Calculated properties

At the hybrid DFT (HSE06) level, C_O-F complex near the a-Al2O3/a-InGaZnO4 interface (in the amorphous InGaZnO4, 1.2 Å away from interface 1) (remark: one site in one model; one charge is only metastable; a nearby site is lower; a lower state of another sort isn't counted; includes a wider rearrangement of the stack; this method missed its lab check) shows an Et − Ev (+3/+2), a-InGaZnO4 of 4.15 eV. At the DD-PBE0 on r²SCAN geometries level, an extra Ca atom in H-free amorphous silicon oxycarbide with 9% C (Fermi level at the middle of the band gap) (remark: not checked against measurements; the glass is a bond-switching model) shows a lowest-energy charge state of 2 e. At the HSE06+rVV10 on r²SCAN+rVV10 geometries level, Ru adatom on free-standing 1H-MoS2 monolayer with a Mo monovacancy (remark: the same calculation in r2SCAN+rVV10 missed its lab check) shows a binding energy at the most stable site, relative to the free atom (positive = bound) of 11.50 eV, a transition-state energy for penetration relative to the free atom of -5.54 eV, a most favorable site energy, adatom on the perfect sheet as reference of -9.01 eV and a transition-state energy of through-layer migration, adatom on the pristine layer as reference of -3.05 eV. At the RPBE//r²SCAN+rVV10 level, the reaction N-H* + BCl3 → N-BCl2* + HCl (first ligand exchange) on Si(100)-2×1 saturated with coadsorbed NH2 and H (one pair per dimer, all NH2 on one side of the row) (1.18 nm² surface cell) (remark: not checked against measurements) shows a ΔE_ads of the pre-reaction complex (negative when bound) of -0.15 eV, an overall reaction energy ΔE (isolated reactants → isolated products) of -0.01 eV, a reaction energy from isolated reactants to adsorbed products (before desorption) of -0.20 eV and a desorption energy of the gas-phase product of 0.19 eV. At the r²SCAN+rVV10//PBE0-D3(BJ) level, the gas-phase reaction CH3CH2CH2CH3 → 2 C2H5 shows an enthalpy change for the reaction at 298 K of 328.3 kJ mol⁻¹. According to HSE06+rVV10 on r²SCAN+rVV10 geometries, single Al atom on free-standing ML 1H-WS2 with one empty S column (remark: not checked against measurements; assumes that the spin changes freely) has a ΔE‡ for passage through the sheet, relative to the landing site of 2.89 eV. At the LAK on r²SCAN geometries level, an O atom (bonded to 1 In and 2 Ga; 2.59 Å from the defect) at interstitial H (charge +1; as a hydroxyl; nearest metals In at 2.7 Å, In at 2.7 Å, In at 2.8 Å, In at 3.2 Å and Ga at 3.4 Å) in a-In–Ga–Zn–O with cation ratio In:Ga:Zn = 2:1:1 (remark: such values missed their lab check; a learned potential made the glass) shows a ¹⁷O quadrupolar coupling constant C_Q of 4.70 MHz. At the r²SCAN + one-dimensional multiphonon theory with HSE06 coupling level, Tc at the Ga position in β-gallia (space group C2/m) (on Ga bonded to 4 O at 1.84 Å on average, magnetization 1 μB per cell at charge +3 and 2 μB per cell at charge +2, not the lowest-energy form at charge +2) (remark: other routes probably dominate; such values missed their lab check badly, and real capture can be far faster) shows an electron capture cross-section σn at 300 K via direct multiphonon emission, defect charge q = +3 before capture of 3.7e-24 cm². At the rev-vdW-DF2 level, CHCCHC adsorbed on Cu(111) (remark: this method missed its lab check) shows a formation energy referenced to gas-phase CH4 and H2 of 7.48 eV. According to scalar-relativistic r²SCAN, a two-atom system of uncharged H and Si in free space (lowest-lying state found, measured from the free-atom dissociation limit) (remark: not checked against measurements) has a pair potential V(r) at r = 0.05 Å of 2938.9 eV, a pair potential V(r) at r = 0.07 Å of 1894.2 eV, a pair potential V(r) at r = 0.1 Å of 1144.9 eV, a pair potential V(r) at r = 0.125 Å of 811.5 eV, a pair potential V(r) at r = 0.15 Å of 599.9 eV and a pair potential V(r) at r = 0.2 Å of 358.0 eV. At the PW6B95-D3(BJ)//ωB97X-D3(BJ) level, the reactant complex of the gas-phase abstraction Cu(iPr-amd) + OH → Cu(CH3CH(CH2)NC(CH3)NCH(CH3)CH3) + H2O (doublet; iPr-amd: N,N'-diisopropylacetamidinate) (remark: not checked against measurements) shows a H_rel (298 K, separated reactants as zero) of -285.9 kJ mol⁻¹. According to r²SCAN+rVV10, the removal of one surface atom as H2O(g) on α-cristobalite SiO2(101) with 4.9 single silanols per nm², after adsorbing 0.6 HCl per nm² (1.63 nm² cell) (remark: not checked against measurements; an upper bound) has a lowest removal energy found among the sites, with any ligands supplied by the surface of 0.66 eV. According to r²SCAN with semicore states, an O atom (bonded to 1 In and 3 Zn at 2.00 to 2.12 Å) in a-In–Ga–Zn–O with cation ratio In:Ga:Zn = 1:1:2 (non-defective cell, melt-quench realization 2) (remark: such values missed their lab check; a learned potential made the glass) has a ¹⁷O quadrupolar coupling constant C_Q of 4.44 MHz. According to HSE06-D3(BJ)//r²SCAN+rVV10, the reaction La(hfac)* + 2 F* → La vacancy + LaF2(hfac)(g) at a top La atom (originally bonded to 9 F) on LaF3(0001) (1.33 nm² cell) (remark: not checked against measurements) has an etch product desorption energy of 5.68 eV. According to r²SCAN+rVV10, one Xe atom in amorphous Si44N62H26 (a model of SiN:H at 20 at.% H concentration) (one cell's bottleneck, 8 Si/8 N ring, center 1.27 Å from nearest undisplaced glass atom, min. contact Xe–H 2.46 Å) (remark: not checked against measurements; the glass is a bond-switching model) has an activation energy for permeation, from the gas phase to the top of the easiest path through the glass of 5.30 eV, a diffusion energy barrier ΔE_diff (top of the easiest pathway through the glass, with the lowest-energy site as zero) of 4.34 eV and a ZPVE contribution to the permeation energy barrier of 0.02 eV. According to harmonic transition-state theory on optB88-vdW//rev-vdW-DF2, SiH2N(C(CH3)(NCH3))(CH3)* → Me-amd* + SiH2* on the Ru(0001) surface (Me-amd: N,N'-dimethylacetamidinate) (remark: the same calculation in rev-vdW-DF2 missed its lab check on barriers) has a log10 of the forward rate coefficient in s⁻¹ at 200 °C of 10.8, a log10 of the forward rate coefficient in s⁻¹ at 300 °C of 11.4, a log10 of the forward rate coefficient in s⁻¹ at 400 °C of 11.8 and a lg(k_rev/s⁻¹) at 300 °C, site-normalised, unit coverages of 8.3. According to hybrid DFT (HSE06), N on O's site next to a vacancy of Zn in InGaZnO4 (space group P2/m) (Ga and Zn ordered in rows, charge -2, spin 1/2, on the O site with 2 Ga and 2 Zn at a mean 2.03 Å, about Cs symmetry, nucleus: N with 2 Ga at 1.90 Å and 1 Zn at 1.95 Å, part of the defect and with the most spin) has a site-projected net spin of p character (PAW sphere) of 0.583 electrons. At the optB88-vdW//rev-vdW-DF2 level, the reaction MoCp2* + H* → Mo(Cp)* + CpH* on Mo(110) (remark: the same calculation in rev-vdW-DF2 missed its lab check; the saddle is only one stage's, and another may be higher; DFT didn't follow the whole path) shows a reaction barrier referenced to the separately adsorbed reactants of 1.53 eV. At the ωB97M(2)//PBE0-D3(BJ) level, the gas-phase reaction InH2(CF3) → InH2 + CF3 (remark: not checked against measurements) shows a bond dissociation enthalpy (BDE) at 298 K of 269.2 kJ mol⁻¹. At the LAK level, L12 ZrRh3 (remark: not checked against measurements) shows a ballistic conductance per unit area across the (001) plane of 0.972 ×10¹⁵ S/m², a ballistic conductance per unit area across the (110) plane of 1.00 ×10¹⁵ S/m², a ballistic conductance per unit area across the (111) plane of 1.04 ×10¹⁵ S/m² and a ⟨G/A⟩ in the ballistic limit, averaged over all plane normals of 1.01 ×10¹⁵ S/m². At the transition-state theory on optB88-vdW//r²SCAN+rVV10 level, the reaction AlEt3 → AlEt2* + Et* (AlEt3 = triethylaluminium) at a full inhibitor layer of (dimethylamino)trimethylsilane (bound by SiMe3(NMe2) → SiC5H14N* + ½ H2; 2.0 per nm²) on bare W(110) (1.48 nm² cell, gas at 10 Pa) (remark: not checked against measurements; from a constrained structure, not a true saddle; the top may be a constrained point on the way into the layer; with estimated vibrations) shows an Arrhenius activation energy referenced to the adsorbed state at 250 °C of 0.76 eV, a log10 of the forward rate constant from the adsorbed state (s⁻¹) at 250 °C of 4.7, a log10(k_−1/s⁻¹) for the reverse step at 250 °C of 2.5 and a log₁₀ of the forward reaction rate per surface site (s⁻¹) at 250 °C, back reaction ignored of -2.2. At the LAK on r²SCAN geometries level, an O atom (bonded to 2 Ga and 1 Zn; to 1 In, 2 Ga and 1 Zn without the defect; 3.60 Å from the defect) at interstitial H (charge +1; as a hydroxyl; nearest metals Ga at 2.3 Å, Zn at 2.5 Å, In at 2.6 Å, In at 2.9 Å and Ga at 2.9 Å) in a-In–Ga–Zn–O with cation ratio In:Ga:Zn = 1:3:6 (remark: such values missed their lab check; a learned potential made the glass) shows a ¹⁷O quadrupolar coupling constant C_Q of 4.05 MHz. According to optB88-vdW//rev-vdW-DF2, SiBrN(CH3)2* on Si-terminated t-WSi2(112) (remark: the same calculation in rev-vdW-DF2 missed its lab check) has a formation energy referenced to gas-phase CH4, NH3, SiH4, HBr and H2 of -0.62 eV. According to B3LYP-D4/C-PCM, the third transition state for Si–O bond cleavage in Si(OSiH3)2F-OSiH3 (SiO2 cluster model) by H2SO4 in water (3 further explicit waters, etchant at 1 mol/L, its parts already together, associative path; at this point: Si-O breaks) has a Si(central)–O(leaving) bond length of 2.153 Å and a magnitude of the imaginary vibrational frequency of 70 cm^-1.